Computed values

Task: estimate the PBEsol on r2SCAN geometries result for Ti solute in Ni₃Si (space group Pm-3m, no. 221) (rich limits set by the pure elements or spontaneous vacancies, ignoring other compounds) (remark: the same calculation in r2SCAN missed its lab check; this route is in doubt).
Answer: equilibrium activation energy for diffusion by the Ni vacancy mechanism, relative to its most stable site (Ni-rich limit) 4.45 eV and activation energy for Ni-vacancy-mediated diffusion at equilibrium under Si-rich conditions, referenced to the most stable site 1.95 eV

Task: estimate the optB86b-vdW on r2SCAN geometries result for Ag solute in NiSi₂ (space group Fm-3m, no. 225) (rich limits set by the pure elements or spontaneous vacancies, ignoring other compounds) (remark: the same calculation in r2SCAN missed its lab check; this route is in doubt).
Answer: equilibrium activation energy for diffusion by the Ni vacancy mechanism, relative to its most stable site (Ni-rich limit) 8.02 eV, activation energy for Si-vacancy-mediated diffusion at equilibrium under Ni-rich conditions, referenced to the most stable site 1.45 eV, activation energy for Ni-vacancy-mediated diffusion at equilibrium under Si-rich conditions, referenced to the most stable site 5.57 eV and equilibrium activation energy for diffusion by the Si vacancy mechanism, relative to its most stable site (Si-rich limit) 1.94 eV

Q: What does PBEsol on r2SCAN geometries give for Rh solute in NiSi (space group Pnma, no. 62) (rich limits set by the pure elements or spontaneous vacancies, ignoring other compounds) (remark: the same calculation in r2SCAN missed its lab check)?
A: The equilibrium activation energy for diffusion by the Ni vacancy mechanism, relative to its most stable site (Ni-rich limit) is 4.52 eV and the activation energy for Ni-vacancy-mediated diffusion at equilibrium under Si-rich conditions, referenced to the most stable site is 3.34 eV.

Q: What does RPBE on r2SCAN geometries give for Sb solute in Ni₂Si (space group Pnma, no. 62) (rich limits set by the pure elements or spontaneous vacancies, ignoring other compounds) (remark: the same calculation in r2SCAN missed its lab check; this route is in doubt)?
A: The equilibrium activation energy for diffusion by the Ni vacancy mechanism, relative to its most stable site (Ni-rich limit) is 5.34 eV and the activation energy for Ni-vacancy-mediated diffusion at equilibrium under Si-rich conditions, referenced to the most stable site is 2.26 eV.